First-principles data

[PBEsol+DMFT] lithium calcium iron oxide LiCaFeO3 (#5): long-time d-shell moment in the paramagnet (maximum over sites) = 4.716 μ_B, largest instantaneous d-shell magnetic moment = 4.742 μ_B